First-principles data

gas-phase reaction As(vinyl)Cl2 → AsCl2 + vinyl | PBE0-D3(BJ) | As-C distance to the leaving ligand in the reactant: 1.927 Å | total Wiberg-Mayer bond order to the leaving ligand: 0.96 | relaxed force constant of the bond that breaks: 269 N/m | Bader charge on the leaving ligand in the reactant: -0.26 e | electronic dissociation energy to unrelaxed fragments: 311 kJ/mol